Simulation summary

[PBE0@PBE] SnSiS4 (space group P2/m): computed lowest direct bandgap = 2.545 eV
[DFT (PBE)] Ti2GeO6 (space group C2): Hill shear modulus = 15.23 GPa, E_VRH = 32.97 GPa, Voigt-Reuss-Hill Poisson ratio ν_VRH = 0.082, longitudinal sound speed in the polycrystalline material = 3.490 km s⁻¹, speed of sound (shear waves, polycrystal) = 2.355 km s⁻¹
[hybrid DFT (HSE06)] Sc3BePS4 (space group P-43m): computed band gap = 2.1 eV
[DFT (PBE)] hexagonal close-packed Lu, uniaxially strained by -0.75% along [0001] (remark: without LO-TO splitting): top zone-centre optical mode = 126 1/cm